First-principles data

Task: estimate the PW91 result for ZrSrO3 (space group Pnma).
Answer: calculated E_g 3.63 eV

Q: What does PBE0 give for Mn7NaO7F (space group P3m1) (uniaxial strain ∥ [0001]: +1.6%) (remark: not the ground state)?
A: The calculated E_g is 0.79 eV.